We ran DFT-PBEsol on ScCu2InO4 [C2/m] ((010) plane strained biaxially by -3%) and found that its strain-induced change in total energy is 23.68 meV per atom and its average in-plane stress (tensile positive) is -9.402 GPa.
We ran PET-OMat-S (machine-learned potential) on 6H-zinc sulphide ((0001) plane strained biaxially by +0.8%) and found that its strain-induced change in total energy is 1.191 meV per atom and its average in-plane stress (tensile positive) is 1.166 GPa.
We ran PET-OMat-S (machine-learned potential) on WGeSi [I4mm] (-2.4% uniaxial strain along [110]) and found that its strain-induced change in total energy is 10.66 meV per atom and its axial stress under uniaxial loading (tensile positive) is -10.05 GPa.
When a nanosheet of tungsten diselenide (+2.4% in-plane biaxial strain) is calculated with PET-OMAD-S+D3(BJ) (machine-learned potential), the strain-induced change in total energy is 14.81 meV per atom and the average in-plane stress σ2D (+ tensile, − compressive) is 2.997 N/m.
When AlB2N3 [P63mc] ((0001) plane strained biaxially by +0.5%) is calculated with DFT-PBEsol, the strain-induced change in total energy is 0.742 meV per atom and the average in-plane stress (tensile positive) is 3.348 GPa.
We ran GFN1-xTB (tight binding) on In2Ga2As3Sb [R3m] (+1.5% uniaxial strain along [0001], other dimensions held) and found that its strain-induced change in total energy is 1.948 meV per atom and its axial stress under uniaxial loading (tensile positive) is 1.528 GPa.
When In3V3N8 [P-6] (under biaxial strain of -2.4% in the (0001) plane, other dimensions fixed) is calculated with DFT-PBE, the strain-induced change in total energy is 12.70 meV per atom and the average in-plane stress (tensile positive) is -5.381 GPa.
We ran PET-OMat-S (machine-learned potential) on Ti2IrCo2Al [Amm2] (+0.75% biaxial strain in the (100) plane) and found that its strain-induced change in total energy is 0.935 meV per atom and its average in-plane stress (tensile positive) is 1.374 GPa.
We ran PET-OMat-S (machine-learned potential) on lanthanum silver oxysulfide [P3m1] ((0001) plane strained biaxially by +0.8%) and found that its strain-induced change in total energy is 1.845 meV per atom and its average in-plane stress (tensile positive) is 1.651 GPa.
When Ti2Mo9Cu [C2/m] (+2.25% shear strain between [100] and [001]) is calculated with SevenNet-0 (machine-learned potential), the strain-induced change in total energy is 0.875 meV per atom and the shear stress τ is 0.800 GPa.
We ran DFT-PBE on In3AlO6 [R3] (+4.5% [11-20]/[0001] shear strain) and found that its strain-induced change in total energy is 4.988 meV per atom and its shear stress τ is 2.961 GPa.
When rock-salt AgCl [Fm-3m] (-1% biaxial strain in the (111) plane) is calculated with MACE-MPA-0 (machine-learned potential), the strain-induced change in total energy is 0.416 meV per atom and the average in-plane stress (tensile positive) is -0.297 GPa.